First-principles data

We ran ωB97M-V/C-PCM//B3LYP-D4 with no outer waters and a literature proton hydration energy on the aqueous equilibrium C6H6O7²⁻ ⇌ C6H5O7³⁻ + H⁺ (ligand, in any protonation state: citrate) (remark: the same calculation in ωB97M-V/SMD missed its lab check) and found that its ionisation constant pKa at 25 °C is 17.4.
We ran r²SCAN on an extra Co atom in amorphous HfSiO4 (charge +3, mean over cells' lowest sites) (remark: this method missed its lab check; a learned potential made the glass) and found that its nearest-neighbor distance of Co is 1.77 Å.
When the (110) surface of body-centered cubic molybdenum with 8.0 carbon atoms per square nanometer randomly deposited and then annealed (averaged over 2 configurations, surface cell area 112 Å²) is calculated with LAK + Boltzmann transport (remark: the same calculation in r2SCAN missed its lab check), the diffuse scattering fraction 1 - p (0 for specular scattering) is 0.753, the ⟨Δρ·d⟩ per surface, average over current directions, thick film is 8.20 μΩ cm nm, the Δρ·d per surface, thick-film limit, I ∥ [001] is 9.76 μΩ cm nm and the Δρ·d per surface, thick-film limit, I ∥ [1-10] is 6.64 μΩ cm nm.
When O at the asymmetric 35.4° grain boundary (1 -4 1)/(-11 -4 5) (Σ27) in L12 Al3Sc (lowest arrangement found, 1.88 solute atoms per nm²) is calculated with r2SCAN + Landauer transport (remark: this method missed its lab check on pure metals' clean boundaries), the additional specific resistance due to the solute is 0.33 fΩ m², the RA product is 2.10 fΩ m², the R̄ (incident from (1 -4 1) grain) is 55.0 %, the R̄ (incident from (-11 -4 5) grain) is 54.0 % and the specific Landauer conductance (per unit area) is 0.2598 ×10¹⁵ S/m².
When an In atom (bonded to 5 O; 2.83 Å from the defect) at an O vacancy (charge +2; the missing O was bonded to 4 In; nearest metals In at 2.5 Å, In at 2.6 Å, In at 2.6 Å, In at 2.8 Å and In at 3.3 Å) in amorphous form of In<sub>2</sub>O<sub>3</sub> is calculated with LAK on r2SCAN geometries (remark: such values missed their lab check, which had only other elements; a learned potential made the glass), the nuclear quadrupole interaction constant C_Q(¹¹⁵In) is -240 MHz.
When BHN(C(CH<sub>3</sub>)(NCH(CH<sub>3</sub>)<sub>2</sub>))(CH(CH<sub>3</sub>)<sub>2</sub>) adsorbed on the Cu(111) surface is calculated with rev-vdW-DF2, the longest C-C bond length in the adsorbate is 1.53 Å.
When bis(cyclopentadienyl)ruthenium adsorbed on a full inhibitor layer of butanal (bound by butanal → C4H8O*; 0.9 per nm²) on amorphous Si3N4 with 4.3 NH2 and 4.3 NH per nm² (1.16 nm² cell) is calculated with transition-state theory on r2SCAN+rVV10 (remark: not checked against measurements; one patch of a glass that a learned potential made; the slab has a lower form; with estimated vibrations), the Arrhenius activation energy for molecular desorption (250 °C) is 0.81 eV, the log10(A<sub>des</sub> / s⁻¹) for molecular desorption at 250 °C is 16.3, the 150 °C rate constant for desorption as the intact molecule, as log10(k/s⁻¹) is 6.6, the 250 °C rate constant for desorption as the intact molecule, as log10(k/s⁻¹) is 8.5 and the 350 °C rate constant for desorption as the intact molecule, as log10(k/s⁻¹) is 9.7.
When the reaction AlCH3(g) → AlCH3* (adsorption of a growth species) on GaN (0001) surface, 2×2, Ga adatoms, otherwise adsorbate-free (1.05 nm² simulation cell) is calculated with r2SCAN+rVV10 (remark: not checked against measurements), the adsorption energy E<sub>ad</sub> (more negative means stronger binding) is -3.15 eV.
When a free pair of neutral cobalt and arsenic atoms (lowest-energy spin-unrestricted solution found) is calculated with scalar-relativistic r2SCAN, the spin-squared expectation value ⟨S²⟩ at 2 Å is 6.06.
When the etch step (*Ge)2(*GeH)Si(OH) + HBr(g) → (*Ge)2(*GeH)SiBr + H2O(g) (HBr replacing OH) on Si0.5Ge0.5(100), with OH on each dimer's Si and H on its Ge, on alternate sides of the row (at the Si that starts bonded to O at 1.66, Ge at 2.39, Ge at 2.39 and Ge at 2.46 Å, whose 1.66 Å bond breaks, 1.22 nm² cell) is calculated with rev-vdW-DF2//r2SCAN+rVV10 (remark: r2SCAN+rVV10 missed its lab check on barriers; one random arrangement of the alloy), the activation energy from the adsorbed state is 0.54 eV, the transition-state energy relative to the separated reactants is 0.10 eV and the E<sub>a</sub>,rev (from adsorbed products) is 0.84 eV.
We ran transition-state theory on HSE06-D3(BJ)//r2SCAN+rVV10 on MoO2Cl2 adsorbed on a full inhibitor layer of CF3C2H4SH (bound by CF3C2H4SH + OH* → C3H4SF3* + H2O; 2.7 per nm²) on amorphous Al2O3 with 7.2 OH per nm² (1.11 nm² cell) (remark: not checked against measurements; one patch of a glass that a learned potential made; the slab has a lower form; with estimated vibrations) and found that its Arrhenius activation energy for molecular desorption (400 °C) is 1.34 eV, its 250 °C rate constant for desorption as the intact molecule, as log10(k/s⁻¹) is 4.3, its 400 °C rate constant for desorption as the intact molecule, as log10(k/s⁻¹) is 7.2 and its 550 °C rate constant for desorption as the intact molecule, as log10(k/s⁻¹) is 9.0.
We ran harmonic transition-state theory on optB88-vdW//rev-vdW-DF2 on the bond-breaking step that turns adsorbed CH<sub>3</sub>OH into adsorbed CH<sub>3</sub>O plus hydrogen adatom on Al/Co-terminated CoAl(110) (remark: the same calculation in rev-vdW-DF2 missed its lab check on barriers) and found that its log10 k<sub>fwd</sub> (s⁻¹) at 200 °C is 9.5, its log10 k<sub>fwd</sub> (s⁻¹) at 300 °C is 10.0, its log10 k<sub>fwd</sub> (s⁻¹) at 400 °C is 10.4, its log10 k<sub>b</sub> (s⁻¹ per site, unit coverages) at 300 °C is -0.8 and its log10 of the fraction of gas-phase collisions with the surface that lead to reaction at 300 °C is -0.6.
We ran rev-vdW-DF2 on the reaction Al(CH3CH(CH2)CH3)2(hfac)* → Al(CH3CH(CH2)CH3)(hfac)* + CH3CH(CH2)CH3* on Al-terminated θ-CuAl2(001) (hfac: hexafluoroacetylacetonate) (remark: this method missed its lab check; further bonds break past the saddle) and found that its E<sub>TS</sub> − E<sub>IS</sub>, with the adsorbed reactant as initial state is 0.56 eV and its E<sub>TS</sub> − E(gas-phase reactant) is -2.13 eV.
When Co<sub>i</sub> in monoclinic ZrO<sub>2</sub> (dopant-favourable growth limit, μ_Co − μ_Co(elemental) = 0 eV) is calculated with r2SCAN with HSE06 band edges (remark: a lower state may be missing; an unsure finite-size correction; not checked against measurements), the formation energy (charge +4, Fermi level at VBM) is -5.46 eV.
We ran HISS on amorphous indium gallium oxide (In:Ga = 1:1 in atomic ratio) with interstitial oxygen (averaged over sites) (remark: a learned potential made the glass; not checked against measurements, and a related check on crystals missed) and found that its charge-state transition level (0/-2) under the CBM is 1.33 eV and its charge-state transition level (0/-2) referenced to the VBM is 2.30 eV.
We ran RPBE//rev-vdW-DF2 on BH<sub>2</sub>OC(CH<sub>3</sub>)(CHC(CH<sub>3</sub>)(O)) adsorbed on the Rh(111) surface (remark: the same calculation in rev-vdW-DF2 missed its lab check; some starts fell apart, so it may be short-lived) and found that its adsorption energy ΔE<sub>ads</sub> (exothermic negative) is 0.30 eV and its formation energy referenced to gas-phase BH<sub>3</sub>, H<sub>2</sub>O, CH<sub>4</sub> and H<sub>2</sub> is 4.94 eV.
We ran HSE06 on r2SCAN+rVV10 geometries on Si impurity replacing Hf at the 180° DW on (100) in the polar o-phase (Pca2_1) of Hf<sub>0.5</sub>Zr<sub>0.5</sub>O<sub>2</sub> (tetragonal pattern preserved, polar layers aligned, layered cation ordering alternating along c, charge state 0, defect at (0, 0, 0) in the nonpolar parent cell, one defect per 51 Å² of wall area) (remark: not checked against measurements; the defect partly reverses its neighbours; the wall slides freely from some places; the fixed cell favours places midway through a step; the wall is held partway through a step, so it depends on the defects' spacing) and found that its E<sub>b</sub> to the domain wall (positive if attractive) is 0.259 eV.
We ran HSE06 ΔSCF on r2SCAN+rVV10 geometries on a C atom (bonded to 3 H and Hf) of intact adsorbed Hf(MeCp)2Me(OMe) on OH-terminated m-HfO<sub>2</sub>(-111) (terminal OH: 2.3 nm⁻², bridging OH: 2.3 nm⁻²) (adsorption density 0.76 nm⁻²) (remark: not checked against measurements) and found that its core-level C 1s binding-energy shift (relative to C bonded to 3 H and Hf in gaseous Hf(MeCp)2Me(OMe)) is -0.52 eV.
We ran scalar-relativistic MP2 on a free pair of neutral fluorine and cobalt atoms (lowest-lying state found, classical elastic scattering, repulsive part of the interaction, vs. relative kinetic energy) (remark: not checked against measurements) and found that its transport cross section at 100 eV is 2.21 Å², its transport cross section at 300 eV is 1.26 Å², its transport cross section at 1000 eV is 0.624 Å² and its transport cross section at 3000 eV is 0.283 Å².
We ran PBEsol on r2SCAN geometries on the intrinsic stacking fault on (111) in Ge (Fd-3m) (under 3% compressive strain along the plane's normal, counting the work against that constant stress) (remark: not checked against measurements) and found that its fault energy per unit area is 89.4 mJ/m².
We ran RPBE//rev-vdW-DF2 on a Cp adlayer on Si-terminated CoSi<sub>2</sub>(111) (periodic surface cell of 1.49 square nanometres) (remark: not checked against measurements; the thin slab's top layer has slid) and found that its mean reaction energy per adsorbate for forming the adlayer from CH<sub>4</sub>(g) and H<sub>2</sub>(g), at 3.4 nm⁻² is 7.17 eV.
When the reaction Ru(dmbd)(CO)3 → Ru(dmbd)(CO)2* + CO* (Ru(dmbd)(CO)3 = tricarbonyl(2,3-dimethylbutadiene)ruthenium) on Pt(111) (clean surface) (1.07 nm² periodic slab model) is calculated with r2SCAN+rVV10 (remark: not checked against measurements; its electronic state is in doubt), the E(adsorbed products) − E(separated reactants), with the surface annealed is -4.29 eV.
We ran binary-encounter-Bethe (BEB) theory on Hartree-Fock orbitals with an ωB97M-V threshold on gaseous HfCl4(C2H4) (name: tetrachloro(ethylene)hafnium) (remark: not checked against measurements; Hartree-Fock's electronic state may differ from DFT's) and found that its total ionization cross section at an incident electron energy of 12 eV is 0.137 Å², its total ionization cross section at an incident electron energy of 15 eV is 1.84 Å², its total ionization cross section at an incident electron energy of 20 eV is 6.82 Å², its total ionization cross section at an incident electron energy of 30 eV is 13.5 Å², its total ionization cross section at an incident electron energy of 50 eV is 18.9 Å² and its total ionization cross section at an incident electron energy of 70 eV is 20.1 Å².
When Sb on Ge's site in GeSi3 (P-4m2) (an ordered alloy, in the growth that favours it most, with chemical potentials relative to the elements of 0 eV for Sb and 0 eV for Ge) is calculated with r2SCAN with HSE06 band edges + a hydrogenic model with r2SCAN's band mass (remark: not checked against measurements), the formation energy (charge 0, Fermi level at VBM) is 1.09 eV.